DFT results

Calculations on Y_Zr–Cl_O in baddeleyite (O2Zr) (charge 0, on the O site with 3 Zr at 2.05 to 2.16 Å, atom: Zr with 6 O at 2.05 to 2.28 Å and 1 Cl at 2.44 Å, 2.4 Å from the defect) with r²SCAN ΔSCF (remark: such values missed their lab check, which had only other elements) yield a Zr 3d core-level shift (CLS) referenced to the ideal bulk crystal of 0.03 eV, an initial-state contribution to the Zr 3d core-level shift relative to the perfect crystal of 0.09 eV and a final-state contribution to the Zr 3d core-level shift relative to the perfect crystal of -0.06 eV.
Calculations on an O atom (bonded to 3 Ga; 2.72 Å from the defect) at an O vacancy (charge +2; the missing O was bonded to 2 Ga and 1 Zn; nearest metals Zn at 2.3 Å, Ga at 2.9 Å, Ga at 2.9 Å, Zn at 3.0 Å and Zn at 3.2 Å) in gallium zinc oxide (amorphous, 1 Ga per 5 Zn) with r2SCAN (remark: such values missed their lab check; a learned potential made the glass; includes a lasting rearrangement of the glass) yield a C_Q (e²qQ/h) of ¹⁷O of 5.61 MHz and a quadrupolar asymmetry parameter ηQ of 0.66.
With optB88-vdW//rev-vdW-DF2, we obtain for the reaction Al(CH3)3* → Al(CH3)2* + CH3* on Al-terminated γ-TiAl(110) precovered with 17.5 F per nm² (1.37 nm² cell) (remark: this method puts whole depositions too far uphill; the surface itself rearranges; an adsorbed state may be short-lived; the layer rearranges into a lower form than its reference; the layer has a lower arrangement that the search missed; the search may have missed a lower arrangement of the layer; may include a further rebuilding of the surface) a reaction energy relative to isolated adsorbed species, without coadsorbate interactions of -1.31 eV.
Calculations on interstitial Fe in zinc-blende GaSb (F-43m) with r²SCAN+rVV10 with HSE06 band edges (remark: an unsure finite-size correction; a lower state may be missing; unreliable, as a larger cell changes the relaxation energy greatly) yield a Franck-Condon shift dFC for capture of a hole by a center of charge 0 of 0.14 eV and an average phonon energy ⟨ħω⟩ for hole trapping at a defect of charge 0 of 18 meV.